Simulation summary

bare Ru(0001) surface, O atom (bonded to C and Si) of intact adsorbed (3-aminopropyl)triethoxysilane, coverage 0.63 × 10¹⁴ cm⁻² / r²SCAN ΔSCF on r²SCAN+rVV10 geometries (remark: not checked against measurements; the hole is probably overscreened in this small cell; a charge-transfer final state, so the main line may lie higher) / core-level O 1s binding-energy shift (relative to O bonded to C and Si in gaseous APTES, after adding the adsorbate-free surface's work function): 1.09 eV / final-state (screening) part of the O 1s shift (relative to O bonded to C and Si in gaseous APTES, after adding the adsorbate-free surface's work function): -1.46 eV
amorphous In-Ga oxide (In:Ga = 2:1), random atom, defect-free / r²SCAN ΔSCF (remark: not checked against measurements; a learned potential made the glass) / site-averaged O 1s CLS in 3-fold indium coordination (7 sites, site BE minus mean O BE in the defect-free film): -0.49 eV / O 1s core-level binding energy shift relative to the O average in the defect-free film, averaged over the 18 sites bonded to 3 In and 1 Ga: 0.07 eV / site-averaged O 1s CLS in 4-fold indium coordination (12 sites, site BE minus mean O BE in the defect-free film): -0.09 eV / O 1s core-level binding energy shift relative to the O average in the defect-free film, averaged over the 6 sites bonded to 1 In and 2 Ga: 0.18 eV
wurtzite beryllia, vacancy on the oxygen sublattice neighboring the hydrogen interstitial, charge +1, atom: O with 4 Be at 1.58 to 1.68 Å, 2.7 Å from the defect / HSE06 ΔSCF on r²SCAN geometries (remark: such values missed their lab check; the H fills the vacancy) / O 1s BE shift vs. pristine crystal: 0.81 eV
non-crystalline Ga-Zn oxide of metal composition Ga:Zn = 1:1, O atom (of a hydroxyl; neighbours Ga at 1.98 Å (which has 5 O), Zn at 1.98 Å (4 O), Zn at 2.00 Å (4 O); H at 1.019 Å; 1.02 Å from the defect) at interstitial H (charge +1; as a hydroxyl; nearest metals Zn at 2.3 Å, Ga at 2.3 Å, Zn at 2.4 Å, Ga at 2.6 Å and Ga at 2.6 Å) / HSE06 ΔSCF on r²SCAN geometries (remark: a learned potential made the glass; without the cell's charged background, about 0.2 eV higher per unit of positive charge) / EB(O 1s) − ⟨EB(O 1s, defect-free film)⟩: 1.04 eV
orthorhombic-phase Hf₀.₅Zr₀.₅O₂ with TiN(111) top and bottom electrodes and 5.6 O atoms added per nm², O atom (bonded to 2 Hf at 2.03 to 2.16 Å and 1 Zr at 2.05 Å; 2.9 Å from the defect's centre; 4.2 Å into the orthorhombic Hf0.5Zr0.5O2 from the electrode's outer plane that the polarization points away from) at Al on Zr's site (3.1 Å into the orthorhombic Hf0.5Zr0.5O2 from the electrode's outer plane that the polarization points away from) in a stack / r²SCAN ΔSCF (remark: atoms' shifts narrowly missed their lab check; one small model of the interface; the oxide has a head-to-head domain wall; the shift's zero is unsure by a few tenths of an eV) / ΔEB(O 1s) relative to the mean defect-free o-Hf₀.₅Zr₀.₅O₂ line at 3–5.5 Å from the metal: -0.58 eV
HfZrO4 (Pc), La on Hf's site next to La on Zr's site, polar orthorhombic phase, Hf and Zr in alternate (001) planes, charge 0, atom: O with 1 O at 1.50 Å, 2 Hf at 2.21 to 2.27 Å and 1 Zr at 2.40 Å, 4.5 Å from the defect / r²SCAN ΔSCF (remark: such values missed their lab check; less sure, as charge may have moved towards the hole) / O 1s binding energy shift with respect to the corresponding site in the pristine bulk: 3.06 eV / O 1s binding energy minus its site-averaged value in the defect-free lattice: 2.84 eV / screening contribution to the O 1s binding-energy shift with respect to the corresponding site in the pristine crystal: -0.07 eV
non-crystalline Ga-Zn oxide of metal composition Ga:Zn = 5:1, O atom (neighbours Ga at 1.81 Å (which has 3 O), Zn at 1.89 Å (4 O), Ga at 2.00 Å (5 O); 2.78 Å from the defect) at an O vacancy holding one H (charge +1; as H on metal; the missing O was bonded to 3 Ga; nearest metals Ga at 1.6 Å, Ga at 2.0 Å, Ga at 3.0 Å, Ga at 3.1 Å and Zn at 3.3 Å) / r²SCAN ΔSCF (remark: not checked against measurements; a learned potential made the glass; includes a lasting rearrangement of the glass; without the cell's charged background, about 0.2 eV higher per unit of positive charge) / EB(O 1s) − ⟨EB(O 1s, defect-free film)⟩: -0.58 eV
monoclinic gallium(III) oxide, substitutional sulfur on the oxygen site neighboring a vacancy on the gallium sublattice, charge -3, on the Ga site with 4 O at 1.84 to 1.87 Å, the Ga site with 4 O at 1.84 to 1.87 Å, the Ga site with 4 O at 1.84 to 1.87 Å and the O site with 3 Ga at 1.84 to 1.94 Å, atom: O with 3 Ga at 1.89 to 1.93 Å, 2.0 Å from the defect / r²SCAN ΔSCF (remark: such values missed their lab check) / O 1s binding energy shift with respect to the corresponding site in the pristine bulk: -2.01 eV / O 1s binding energy minus its site-averaged value in the defect-free lattice: -1.91 eV / initial-state component of the oxygen 1s XPS chemical shift, referenced to the same crystallographic site in the defect-free host: -2.09 eV / screening contribution to the O 1s binding-energy shift with respect to the corresponding site in the pristine crystal: 0.08 eV
Hf₀.₅Zr₀.₅O₂ (orthorhombic, (100) orientation) on SiO₂ (amorphous), O atom (bonded to 2 Zr at 2.12 to 2.29 Å and 2 Hf at 2.16 to 2.18 Å; 2.5 Å from the defect's centre; 5.2 Å into the orthorhombic Hf0.5Zr0.5O2 from the interface) at an O vacancy (charge 0; 4.5 Å into the orthorhombic Hf0.5Zr0.5O2 from the interface) in a stack / PBEsol ΔSCF on HSE06 geometries (remark: atoms' shifts narrowly missed their lab check; one small model of the interface; the alloy is an ordered stand-in) / O 1s core-level shift from the average line within undefected orthorhombic-phase Hf₀.₅Zr₀.₅O₂: 0.38 eV / ΔEIS(O 1s) relative to the mean line in defect-free o-Hf₀.₅Zr₀.₅O₂: 0.45 eV / core-hole screening contribution to the O 1s BE shift, referenced to the average over interior sites of defect-free o-Hf₀.₅Zr₀.₅O₂: -0.07 eV
amorphous indium gallium zinc oxide with an atomic ratio of In:Ga:Zn = 4:2:3, O atom (neighbours Ga at 1.81 Å (which has 4 O), Zn at 1.91 Å (4 O), In at 2.24 Å (5 O); 3.52 Å from the defect) at an O vacancy holding one H (charge -1; as H on metal; the missing O was bonded to 2 In and 2 Zn; nearest metals In at 1.7 Å, In at 2.1 Å, Zn at 2.3 Å, Zn at 2.3 Å and In at 3.2 Å) / r²SCAN ΔSCF (remark: not checked against measurements; a learned potential made the glass; metals trap two of the electrons, and in HSE06 such forms are almost never as stable as charge +1; without the cell's charged background, about 0.2 eV higher per unit of positive charge) / EB(O 1s) − ⟨EB(O 1s, defect-free film)⟩: -0.32 eV
bare hexagonal La2O3(0001), surface O atom (bonded to 4 La; 0.7 Å below the adsorbate-free surface's top heavy atom) beside reacted SiHMe3 (split into C3H9Si (on O) and H (on La)), coverage 0.83 per nm² / r²SCAN ΔSCF on r²SCAN+rVV10 geometries (remark: its lab check passed, but had no case like this; the substrate's O line converged slowly; other products may be lower; a little less sure, as it converged slowly) / O 1s core-level shift with respect to the substrate line: -0.02 eV / final-state contribution to the O 1s core-level shift relative to the substrate peak: 0.12 eV
amorphous indium gallium zinc oxide with an atomic ratio of In:Ga:Zn = 3:1:1, O atom (neighbours In at 2.14 Å (which has 4 O), In at 2.14 Å (4 O), In at 2.17 Å (6 O), Zn at 2.19 Å (4 O); 1.96 Å from the defect) at an O vacancy holding one H (charge -1; as H on metal; the missing O was bonded to 3 In and 1 Zn; nearest metals In at 2.0 Å, Zn at 2.2 Å, In at 2.3 Å, In at 2.3 Å and Ga at 3.0 Å) / LAK ΔSCF on r²SCAN geometries (remark: not checked against measurements; a learned potential made the glass; it may ionize in a larger cell; metals trap two of the electrons, and in HSE06 such forms are almost never as stable as charge +1; includes a lasting rearrangement of the glass; without the cell's charged background, about 0.2 eV higher per unit of positive charge) / EB(O 1s) − ⟨EB(O 1s, defect-free film)⟩: -0.34 eV
amorphous SiO2 on amorphous InGaZnO4, O atom (bonded to 1 Ga at 1.97 Å and 2 In at 2.10 to 2.11 Å; 2.4 Å from the defect's centre; 1.4 Å into the amorphous InGaZnO4 from the interface) at an O vacancy (charge +2; 2.2 Å into the amorphous InGaZnO4 from the interface) in a stack / HSE06 ΔSCF (remark: atoms' shifts narrowly missed their lab check; one small model of the interface; includes a wider rearrangement of the stack; an unsure alignment; the defect has rebonded away from its first site) / O 1s core-level shift with respect to the mean binding energy in the interior of a-InGaZnO₄ without the defect: 0.43 eV
amorphous Ga-Zn oxide (Ga:Zn = 2:1), O atom (neighbours Ga at 1.83 Å (which has 4 O), Ga at 1.85 Å (4 O), Zn at 1.98 Å (4 O)), defect-free, quenched sample 6 / HSE06 ΔSCF on r²SCAN geometries (remark: not checked against measurements; a learned potential made the glass) / EB(O 1s) − ⟨EB(O 1s, defect-free film)⟩: 0.08 eV
non-crystalline In-Zn oxide of metal composition In:Zn = 5:1, O atom (neighbours In at 2.14 Å (which has 6 O), In at 2.16 Å (6 O), In at 2.17 Å (5 O), In at 2.21 Å (5 O); 3.04 Å from the defect) at an O vacancy (charge 0; the missing O was bonded to 3 In; nearest metals In at 2.3 Å, In at 2.3 Å, In at 2.4 Å, In at 2.8 Å and In at 3.2 Å) / r²SCAN ΔSCF (remark: not checked against measurements; a learned potential made the glass) / EB(O 1s) − ⟨EB(O 1s, defect-free film)⟩: 0.19 eV
bilayer of a-HfO₂ on top of a-SiO₂, O atom (bonded to 2 Si at 1.69 to 1.71 Å and 1 Hf at 2.40 Å; 3.3 Å from the defect's centre; 1.5 Å into the amorphous SiO2 from the interface) at interstitial O (charge -2; 1.4 Å into the amorphous SiO2 from the interface) in a stack / HSE06 ΔSCF (remark: atoms' shifts narrowly missed their lab check; one small model of the interface; includes a wider rearrangement of the stack) / defect-induced shift in the O 1s binding energy of the same atom: -0.38 eV
bilayer of a-Al₂O₃ on top of a-SiO₂, O atom (bonded to 1 H at 0.97 Å and 2 Si at 1.71 to 1.76 Å; bonded to the added H; 2.3 Å into the amorphous SiO2 from the interface) at interstitial H (charge +1; 3.3 Å into the amorphous SiO2 from the interface) in a stack / HSE06 ΔSCF (remark: atoms' shifts narrowly missed their lab check; one small model of the interface; includes this model's interface dipole) / O 1s core-level shift with respect to the mean binding energy in the interior of a-Al₂O₃ without the defect: 4.48 eV
monoclinic HfO2 (P21/c), Ba on Hf's site next to interstitial Cu, charge -1, atom: O with 2 Hf at 1.99 to 2.11 Å, 1 Cu at 2.04 Å and 1 Ba at 2.46 Å, 2.0 Å from the defect / HSE06 ΔSCF on r²SCAN geometries (remark: such values missed their lab check) / O 1s binding energy shift with respect to the corresponding site in the pristine bulk: -0.51 eV / O 1s binding energy minus its site-averaged value in the defect-free lattice: -0.77 eV
non-crystalline In-Zn oxide of metal composition In:Zn = 1:2, O atom (neighbours Zn at 2.05 Å (which has 4 O), Zn at 2.07 Å (4 O), Zn at 2.07 Å (5 O), In at 2.16 Å (5 O)), defect-free, melt-quenched sample 6 / HSE06 ΔSCF on r²SCAN geometries (remark: not checked against measurements; a learned potential made the glass) / EB(O 1s) − ⟨EB(O 1s, defect-free film)⟩: -0.27 eV
monoclinic ZrO₂(1̄11) hydroxylated to 4.5 bridged OH groups/nm², O atom (bonded to C, and to Zr of the surface) of intact adsorbed tBuCOOH, coverage 0.75 × 10¹⁴ cm⁻² / HSE06 ΔSCF on r²SCAN+rVV10 geometries (remark: not checked against measurements; at best metastable, as a reacted form is lower) / core-level O 1s binding-energy shift (relative to O bonded to C in gaseous tBuCOOH): -0.70 eV
amorphous HfO2 on amorphous InGaZnO4, O atom (bonded to 2 Ga at 1.86 to 1.91 Å, 1 Zn at 1.93 Å and 1 In at 2.27 Å; 4.5 Å from the defect's centre; 4.8 Å into the amorphous InGaZnO4 from the interface) at an O vacancy with added 2 H (charge +2; 5.1 Å into the amorphous InGaZnO4 from the interface) in a stack / PBEsol ΔSCF on HSE06 geometries (remark: atoms' shifts narrowly missed their lab check; one small model of the interface; includes a wider rearrangement of the stack; the passivant doesn't stay bonded at the defect) / O 1s core-level shift with respect to the mean binding energy in the interior of a-InGaZnO₄ without the defect: 0.46 eV / initial-state (IS) core-level shift ΔEIS of O 1s, with the mean binding energy inside the defect-free amorphous InGaZnO₄ taken as zero: 0.21 eV / screening contribution to the O 1s binding-energy shift with respect to the average inside the a-InGaZnO₄ without the defect: 0.25 eV
amorphous indium gallium zinc oxide with an atomic ratio of In:Ga:Zn = 2:1:3, O atom (of a hydroxyl; neighbours Zn at 2.05 Å (which has 5 O), Zn at 2.06 Å (5 O), In at 2.21 Å (6 O); H at 0.985 Å; 0.98 Å from the defect) at interstitial H (charge -1; as a hydroxyl; nearest metals In at 2.3 Å, In at 2.5 Å, Zn at 2.5 Å, Zn at 2.6 Å and Zn at 2.7 Å) / r²SCAN ΔSCF (remark: a learned potential made the glass; metals trap two of the electrons, and in HSE06 such forms are almost never as stable as charge +1; without the cell's charged background, about 0.2 eV higher per unit of positive charge) / EB(O 1s) − ⟨EB(O 1s, defect-free film)⟩: 0.65 eV
non-crystalline In-Zn oxide of metal composition In:Zn = 1:3, O atom (neighbours Zn at 2.05 Å (which has 4 O), In at 2.07 Å (5 O), In at 2.15 Å (5 O), In at 2.39 Å (5 O); 3.62 Å from the defect) at an O vacancy holding one H (charge -1; as H on metal; the missing O was bonded to 2 In and 2 Zn; nearest metals Zn at 1.9 Å, In at 1.9 Å, Zn at 2.1 Å, In at 2.4 Å and Zn at 2.7 Å) / HSE06 ΔSCF on r²SCAN geometries (remark: not checked against measurements; a learned potential made the glass; it may ionize in a larger cell; metals trap two of the electrons, and in HSE06 such forms are almost never as stable as charge +1; without the cell's charged background, about 0.2 eV higher per unit of positive charge) / EB(O 1s) − ⟨EB(O 1s, defect-free film)⟩: -0.02 eV
HfO₂ on (001)-oriented Si, O atom (bonded to 4 Hf at 2.04 to 2.41 Å; 2.6 Å from the defect's centre; 3.4 Å into the amorphous HfO2 from the interface) at an O vacancy (charge 0; 2.7 Å into the amorphous HfO2 from the interface) in a stack / r²SCAN ΔSCF on HSE06 geometries (remark: atoms' shifts narrowly missed their lab check; one small model of the interface) / defect-induced shift in the O 1s binding energy of the same atom: -0.01 eV
OH/H₂O-terminated AlN(0001) (3:1, one adsorbate on each top Al atom), O atom (in a molecule with no bond to the surface; bonded to 3 H; donating 3 H bonds to O) of intact adsorbed H2O, coverage 1.00 × 10¹⁴ cm⁻² / HSE06 ΔSCF on r²SCAN+rVV10 geometries (remark: not checked against measurements; the slab has an unscreened polarization field; the surface is metastable, as it has a lower form) / ΔEB(O 1s) relative to O bound to 2 H in H₂O(g): -1.72 eV
hydroxylated α-cristobalite SiO₂(101) (single silanols, 4.9 OH/nm²), O atom (in C3H9O4Si; bonded to O and Si) of the adsorbed product of the step O-SiHMe(OEt)* + O3 → O-SiH(OEt)(OOOMe)* (earlier: SiHMe(OEt)2 binds at O-H and loses OEt as EtOH), coverage 0.61 × 10¹⁴ cm⁻² / r²SCAN ΔSCF on r²SCAN+rVV10 geometries (remark: not checked against measurements; the product may have lower forms; less sure, as electrons probably drifted into a level that the hole pulls down) / ΔBE(O 1s) vs. O bonded to O in O₃(g): -3.41 eV / O 1s binding-energy shift due to final-state effects (relative to O bonded to O in O₃ gas): -1.80 eV
amorphous HfO2 on amorphous In3GaZn2O8, O atom (bonded to 3 Hf at 2.04 to 2.16 Å; 6.0 Å into the amorphous HfO2 from the interface) in a stack / PBEsol ΔSCF on HSE06 geometries (remark: atoms' shifts narrowly missed their lab check; one small model of the interface) / ΔBE(O 1s) vs. the amorphous HfO₂ interior mean: -0.34 eV / initial-state shift ΔEB of the O 1s level relative to its mean in the interior of the amorphous HfO₂: -0.32 eV / O 1s final-state shift vs. the mean BE inside the a-HfO₂ layer: -0.02 eV
amorphous In-Zn oxide (In:Zn = 2:1), O atom (of a hydroxyl; neighbours Zn at 2.00 Å (which has 4 O), In at 2.32 Å (6 O), In at 2.46 Å (6 O); H at 0.969 Å; 0.97 Å from the defect) at an O vacancy holding two H (charge +2; as one H on metal and a hydroxyl; the missing O was bonded to 1 In and 2 Zn; nearest metals Zn at 1.7 Å, In at 2.1 Å, Zn at 2.5 Å, In at 3.4 Å and In at 3.5 Å) / HSE06 ΔSCF on r²SCAN geometries (remark: a learned potential made the glass; without the cell's charged background, about 0.2 eV higher per unit of positive charge) / EB(O 1s) − ⟨EB(O 1s, defect-free film)⟩: 2.08 eV
hydroxylated anatase TiO2(001), with 4.7 terminal OH per nm², O atom (in C4H11O3Ti; bonded to C and Ti) of the adsorbed product of the step O-Ti(OEt)3* + H2O → O-Ti(OH)(OEt)2* + EtOH (earlier: Ti(OEt)4 monomer binds at O-H and loses OEt as EtOH), coverage 0.78 per nm² / r²SCAN ΔSCF on r²SCAN+rVV10 geometries (remark: not checked against measurements; the real surface's full reconstruction is left out; the product may have lower forms) / core-level O 1s binding-energy shift (relative to O bonded to C and Ti in gaseous Ti(OEt)4): -0.09 eV / initial-state part of the O 1s shift (relative to O bonded to C and Ti in gaseous Ti(OEt)4): 1.08 eV / final-state (screening) part of the O 1s shift (relative to O bonded to C and Ti in gaseous Ti(OEt)4): -1.17 eV
amorphous In-Ga oxide (In:Ga = 1:1), O atom (neighbours Ga at 1.89 Å (which has 4 O), In at 2.09 Å (5 O), In at 2.22 Å (5 O), In at 2.30 Å (5 O); 2.52 Å from the defect) at an O vacancy holding one H (charge -1; as H on metal; the missing O was bonded to 1 In and 2 Ga; nearest metals Ga at 1.6 Å, Ga at 1.6 Å, In at 2.3 Å, In at 3.4 Å and Ga at 3.6 Å) / LAK ΔSCF on r²SCAN geometries (remark: not checked against measurements; a learned potential made the glass; metals trap two of the electrons, and in HSE06 such forms are almost never as stable as charge +1; without the cell's charged background, about 0.2 eV higher per unit of positive charge) / EB(O 1s) − ⟨EB(O 1s, defect-free film)⟩: 0.21 eV
amorphous In-Ga-Zn oxide (In:Ga:Zn = 1:1:2), O atom (neighbours Zn at 1.96 Å (which has 4 O), Ga at 2.03 Å (5 O), In at 2.11 Å (6 O), In at 2.29 Å (5 O); 2.42 Å from the defect) at interstitial H (charge -1; as H on metal; nearest metals Ga at 1.7 Å, Zn at 2.2 Å, In at 2.2 Å, Zn at 2.8 Å and In at 3.1 Å) / r²SCAN ΔSCF (remark: not checked against measurements; a learned potential made the glass; usually not the lowest form at this charge; without the cell's charged background, about 0.2 eV higher per unit of positive charge) / EB(O 1s) − ⟨EB(O 1s, defect-free film)⟩: -0.55 eV
bilayer of a-Al₂O₃ on top of a-InGaZnO₄, O atom (bonded to 1 H at 0.98 Å and 2 In at 2.11 to 2.20 Å; bonded to the added H; 4.1 Å into the amorphous InGaZnO4 from the interface) at C on O's site with added H (charge +7; 2.8 Å into the amorphous InGaZnO4 from the interface) in a stack / HSE06 ΔSCF (remark: atoms' shifts narrowly missed their lab check; one small model of the interface; includes a wider rearrangement of the stack; an unsure alignment; atoms move off their sites) / defect-induced shift in the O 1s binding energy of the same atom: 2.72 eV